DFT results

CHGNet 0.3.0 (machine-learned potential) gives SnS2 (Fd-3m) (-1.2% uniaxial strain along [001]) a min. optical phonon freq. at Γ (imag. as negative) of 57.74 cm-1.

DFT-PBEsol predicts that Ga₂Pt₂SrBa (P3̄m1) has a min. optical phonon freq. at Γ (imag. as negative) of 50.80 cm-1, a phonon-limited in-plane resistivity ρab at 300 K of 17.74 micro-ohm cm, a c-axis electron-phonon resistivity at 300 K of 57.40 micro-ohm cm, a λep of 0.387 and an electronic mean free path ℓ at 300 K of 7.847 nm.

r²SCAN+rVV10 gives ZrGe₂S₂Se₄ (C2) (remark: doubtful: it relaxed to a cell whose proportions differ from the given one's by over 8%) a min. optical phonon freq. at Γ (imag. as negative) of -26.36 cm-1.

DFT-PBEsol predicts that Zn₅CdS₄Se₂ (P3m1) (+4.5% shear strain between [0001] and [11-20]) has a min. optical phonon freq. at Γ (imag. as negative) of 30.69 cm-1, a ⟨ε∞⟩ of 6.598 and a directionally averaged long-wavelength refractive index of 2.569.

DFT-r2SCAN predicts that La3Y3Bi3Te2Se (Cm) (at 4 GPa) has a min. optical phonon freq. at Γ (imag. as negative) of 51.18 cm-1.

DFT-PBEsol gives Sc2Te3 (C2/c) (at 6 GPa) a min. optical phonon freq. at Γ (imag. as negative) of 43.07 cm-1.

DFT-PBEsol gives Zn4SSe3 (P-43m) (at 4 GPa) a min. optical phonon freq. at Γ (imag. as negative) of 65.91 cm-1, a Tr(κL)/3 at 300 K of 17.10 W/m·K and a κl,avg (300 K, no isotope scattering) of 17.87 W/m·K.

DFT-HSE06 predicts that AgScSrS₃ (Cmcm) has a min. optical phonon freq. at Γ (imag. as negative) of 44.53 cm-1.

PET-OMat-S (machine-learned potential) predicts that Mo₅Ta₃ (Im3̄m) has a min. optical phonon freq. at Γ (imag. as negative) of 134.5 cm-1.

DFT-r2SCAN predicts that Pd3Cu2Ge (Cmmm) (-1% uniaxial strain along [010]) has a min. optical phonon freq. at Γ (imag. as negative) of 87.33 cm-1.

DFT-PBEsol gives calcium pyrotantalate (Ca₂Ta₂O₇) (C2/m) a min. optical phonon freq. at Γ (imag. as negative) of 67.57 cm-1, a ⟨ε∞⟩ of 3.433 and a directionally averaged long-wavelength refractive index of 1.853.

DFT-PBEsol predicts that molybdenum monocarbide (MoC) (Cmcm) has a min. optical phonon freq. at Γ (imag. as negative) of 138.7 cm-1.

rev-vdW-DF2 predicts that ZnCuGe (F4̄3m) has a min. optical phonon freq. at Γ (imag. as negative) of 138.4 cm-1.

PET-OMAD-S (machine-learned potential) gives VWTiC₃ (P3m1) (+1% biaxial strain in the (10-10) plane) a min. optical phonon freq. at Γ (imag. as negative) of 96.07 cm-1.

r²SCAN+D3(BJ) gives Te₂Se (P6₃mc) (+1% uniaxial strain along [1-100]) a min. optical phonon freq. at Γ (imag. as negative) of 19.94 cm-1.

PET-MAD-S 1.6 (machine-learned potential) predicts that Cu₂GeSiAs₄ (I4̄2m) has a min. optical phonon freq. at Γ (imag. as negative) of 92.37 cm-1.

DFT-r2SCAN predicts that Ga₂InB₂Sb₅ (R3m) (at 1.5 GPa) has a min. optical phonon freq. at Γ (imag. as negative) of 27.34 cm-1.

DFT-PBEsol predicts that GaTi₃C (Cmcm) (-1.6% uniaxial strain along [001]) has a min. optical phonon freq. at Γ (imag. as negative) of 138.7 cm-1.

DFT-PBEsol predicts that Ga₂Al₃Sb₂As₃ (Cm) (-1% biaxial strain in the (001) plane) has a min. optical phonon freq. at Γ (imag. as negative) of 49.08 cm-1.

DFT-HSE06 predicts that Sn₂Cu₂Ag (P6̄m2) has a min. optical phonon freq. at Γ (imag. as negative) of -46.46 cm-1.

MACE-MPA-0 (machine-learned potential) gives AlZnAgSc (F4̄3m) (+3% biaxial strain in the (001) plane, other dimensions held) a min. optical phonon freq. at Γ (imag. as negative) of 98.01 cm-1.

MACE-MPA-0 (machine-learned potential) gives Al₃Cu₂Pt (Cmmm) a min. optical phonon freq. at Γ (imag. as negative) of 82.47 cm-1.

DFT-r2SCAN gives AuRb₅I₄ (I4/mmm) (+1.5% biaxial strain in the (001) plane) a min. optical phonon freq. at Γ (imag. as negative) of 13.79 cm-1, a ⟨ε∞⟩ of 2.752, a directionally averaged long-wavelength refractive index of 1.659 and a ne − no of 0.000.

MACE-MPA-0+D3(BJ) (machine-learned potential) predicts that Sn₂ZrS₄Se₂ (P3m1) (+3% uniaxial strain along [11-20], other dimensions held) has a min. optical phonon freq. at Γ (imag. as negative) of 20.51 cm-1.

DFT (LDA) predicts that SnZnRb₂Te₄ (I4̄2m) has a min. optical phonon freq. at Γ (imag. as negative) of 43.78 cm-1.

DFT-PBEsol gives SnCu₃Ca₂ (R3̄m) a min. optical phonon freq. at Γ (imag. as negative) of 84.48 cm-1, a phonon-limited in-plane resistivity ρab at 300 K of 21.50 micro-ohm cm, a c-axis electron-phonon resistivity at 300 K of 14.60 micro-ohm cm, a λep of 0.354 and an electronic mean free path ℓ at 300 K of 8.129 nm.

DFT-HSE06 predicts that PbAgCs₂F₆ (Fm3̄m) has a min. optical phonon freq. at Γ (imag. as negative) of 52.50 cm-1.

DFT-PBEsol gives ZnPbMgSe₃ (P3m1) (on the lattice of MgHgZnSe3) a min. optical phonon freq. at Γ (imag. as negative) of -25.69 cm-1.

DFT-r2SCAN gives Nb₅TaS₆ (P3̄1m) (+2% biaxial strain in the (0001) plane) a min. optical phonon freq. at Γ (imag. as negative) of 70.08 cm-1.

AM05 predicts that HgMg₃Te₄ (P4̄3m) (+3% uniaxial strain along [001], other dimensions held) has a min. optical phonon freq. at Γ (imag. as negative) of 35.50 cm-1.

DFT-r2SCAN gives Ru₂MnHf (P4/mmm) a min. optical phonon freq. at Γ (imag. as negative) of 124.5 cm-1.

DFT-HSE06 gives Ag₂MgCa₃ (P4/mmm) a min. optical phonon freq. at Γ (imag. as negative) of 55.76 cm-1.